Calculated properties

At the r2SCAN level, orthorhombic AuPtLaSr [No. 38] shows a R at λ = 450 nm of 45 %, a R at λ = 550 nm of 38 %, a R at λ = 633 nm of 34 % and a R at λ = 650 nm of 36 %.
At the r2SCAN level, hexagonal Zn$_3$RhSc$_3$Ge$_2$ [No. 189] shows a R at λ = 450 nm of 52 %, a R at λ = 550 nm of 41 %, a R at λ = 633 nm of 49 % and a R at λ = 650 nm of 50 %.
At the r2SCAN level, orthorhombic Zn$_2$Ag$_5$Cu [No. 38] shows a R at λ = 450 nm of 70 %, a R at λ = 550 nm of 90 %, a R at λ = 633 nm of 92 % and a R at λ = 650 nm of 92 %.
According to r2SCAN, orthorhombic BiPd$_2$Ca$_2$ [No. 71] has a R at λ = 450 nm of 43 %, a R at λ = 550 nm of 51 %, a R at λ = 633 nm of 52 % and a R at λ = 650 nm of 51 %.